At the r2SCAN level, Cu6Ge5 (space group C2/c) shows a resistivity times mean free path along worst axis of 12.4 ×10⁻¹⁶ Ω m².
According to r2SCAN, Ru2FeSi (space group P4/mmm) has a resistivity times mean free path along worst axis of 59.5 ×10⁻¹⁶ Ω m².
At the r2SCAN level, orthorhombic Ca3Zn2Sn3 (space group #63) shows a resistivity times mean free path along worst axis of 120 ×10⁻¹⁶ Ω m².
At the r2SCAN level, tetragonal Zr2Ir3PtSi4 (space group #115) shows a resistivity times mean free path along worst axis of 27.4 ×10⁻¹⁶ Ω m².